First-principles data

[GGA-PBEsol] Cs8SeCl5Br2 (Imma, no. 74), pair in the middle configuration: net spin moment of the cell = 2 μB, largest spin moment on one atom = 0.836 μB, interaction energy of the pair (negative for attraction) = -0.064 eV
[GGA-PBEsol] KLiPdCl6(11-20) slab (P312, no. 149), d_slab = 6.3 Å: electron affinity = 5.3 eV
[r2SCAN+rVV10] L12 MnPt3 (Pm-3m, no. 221) (remark: doubtful): spin polarisation near the Fermi level = 11.57 %
[r²SCAN] RuIr3Co (C2/m), (001) surface, 10.1 Å film (remark: doubtful): density of states within about 0.2 eV of the Fermi level = 1.041 states/eV per atom, spin polarisation near the Fermi level = -8.71 %, largest spin moment on one atom = 1.983 μB
[r²SCAN] YbCo2 (Fd-3m), Ni substituting for Co, 1 in 16 (remark: 4f moments left out): density of states within about 0.4 eV of the Fermi level = 0.842 states/eV per atom, spin polarisation near the Fermi level = -70.54 %, net spin moment of the cell = 20.69 μB, largest spin moment on one atom = 1.623 μB
[LDA (VWN)] Li2Cd2Ag (P4/m): density of states within about 0.4 eV of the Fermi level = 0.312 states/eV per atom
[vdW-DF-C09] LaAg3Zn2(10-10) slab (P63/mmc, no. 194), d_slab = 3.9 Å: density of states within about 0.2 eV of the Fermi level = 0.602 states/eV per atom
[LDA] Ga5AlAs6 (P31m, no. 157), neutral gallium-on-arsenic antisite defect (GaAs) (site 2 of 3), 36-atom supercell, referenced to the pure elements (remark: doubtful: it includes the strain energy of another functional's geometry): defect formation energy = 2.1 eV
[GGA-PBEsol] Ag5Al2 (R-3m), (10-11) surface, 7.5 Å film: work function = 4.4 eV
[r²SCAN] Ba2SrIn2As4 (C2/m): mean electron mass = 0.26 m_e
[GGA-PBEsol] Cs2LiAgBr3Cl (P4mm, no. 99): onset of strong absorption (10 per μm) = 3.892 eV, reflectance at 589 nm = 10.68 %, refractive index at 589 nm = 1.971, extinction coefficient at 589 nm = 0.000, refractive index at 193 nm = 2.386, extinction coefficient at 193 nm = 0.950
[r²SCAN] Co5Pt3Pd2 (P4/mmm, no. 123), gold-for-cobalt substitution (AuCo) (next to 4 Co, 4 Pd and 4 Pt), x_Au = 20%: density of states within about 0.4 eV of the Fermi level = 0.800 states/eV per atom, spin polarisation near the Fermi level = -62.76 %, net spin moment of the cell = 9.906 μB, largest spin moment on one atom = 2.199 μB
[optB86b-vdW] CdInPSe, (11-20) film, approximately 8 Å thick, indexed in the unit cell of the ordered structure: electron affinity = 4.3 eV
[PET-OMat-S+D3(BJ) (machine-learned potential)] Zn5SeTe4 (I-4, no. 82): volume = 27 Å³/atom
[PBEsol+DMFT] TiMo3S7Te (P3m1, no. 156), neutral sulfur vacancy (VS) (site 5 of 7), periodic cell with 36 atoms: largest lasting moment of a d shell in the paramagnet = 0.306 μB, largest instantaneous moment of a d shell = 1.790 μB
[r2SCAN+D3(BJ)-ATM+SOC] Sc2Pt2Ga (Immm, no. 71), silicon-for-gallium substitution (SiGa), substitution level 1/6: density of states within about 0.4 eV of the Fermi level = 0.618 states/eV per atom
[GGA-PBEsol] Cu2InMnSe4 (I-42m, no. 121), titanium-for-manganese substitution (TiMn), substitution level 1/4: substitution energy = -1.6 eV
[HISS] La5Ru2Zn (Fmmm), neutral N interstitial, 32-atom cell: density of states within about 0.4 eV of the Fermi level = 0.657 states/eV per atom
[GGA-PBEsol] Nb3CN2 (Cmc21, no. 36), neutral nitrogen-on-carbon antisite defect (NC), periodic cell with 24 atoms: density of states within about 0.4 eV of the Fermi level = 0.321 states/eV per atom
[rVV10] Sn3GeSSe7 (P3m1, no. 156), neutral sulfur-on-tin antisite defect (SSn) (site 3 of 3), 48-atom supercell, referenced to the pure elements: defect formation energy = 1.8 eV
[vdW-DF-cx] TiTa4W5 (P4/mmm), (101) surface, 9.4 Å film (remark: doubtful: it includes the strain energy of another functional's geometry): surface energy = 3.8 J/m2
[GGA-PBEsol] Ti2InN MAX phase, cadmium-for-indium substitution (CdIn), substitution level 1/8: substitution energy = 0.2 eV
[HSE] Pb5SSe3Te (Cm, no. 8), neutral selenium vacancy (VSe) (site 1 of 3), periodic cell with 30 atoms: calculated widest gap near the Fermi level = 0.585 eV, calculated gap between filled and empty levels = 0.585 eV
[N12] CaMgCo3O8 (Cm, no. 8): density of states within about 0.4 eV of the Fermi level = 0.500 states/eV per atom, spin polarisation near the Fermi level = -67.64 %, largest spin moment on one atom = 0.623 μB
[r²SCAN] CdZn3S3Se (P3m1, no. 156), neutral zinc vacancy (VZn) (next to 4 S), 32-atom supercell, referenced to the pure elements: defect formation energy = 4.3 eV
[GGA-PBEsol] Zr4TiZn5 (P4/mmm, no. 123): lowest optical phonon at the zone centre (negative if imaginary) = 66.38 cm⁻¹
[r²SCAN] C15 LaCo2: energy of formation = 0.1 eV/atom
[r²SCAN] delafossite PtCoO2, lutetium-for-platinum substitution (LuPt), substitution level 1/7: lattice constant a = 2.846 Å, lattice constant c = 17.97 Å, mean distance from the doped site to its 2 nearest neighbours = 2.123 Å, change in volume per atom = 2.714 %
[PET-OMat-S (machine-learned potential)] B1 zirconium carbide, antimony-for-zirconium substitution (SbZr), substitution level 1/16: substitution energy = 6.1 eV
[MS-B86bl] CsAgZrF6 (P312, no. 149), neutral oxygen in an interstitial position (O_i), 27-atom supercell, referenced to the pure elements (remark: doubtful: it includes the strain energy of another functional's geometry): defect formation energy = 1.6 eV
[r²SCAN] MnCo4Ni4, (100) film, about 11 Å thick, orientation given in the ordered crystal's axes, with palladium in place of the outermost nickel: density of states within about 0.2 eV of the Fermi level = 0.847 states/eV per atom, spin polarisation near the Fermi level = -72.71 %, largest spin moment on one atom = 3.862 μB
[rVV10] Bi3SbS2Te4 (Pm): volume = 33 Å³/atom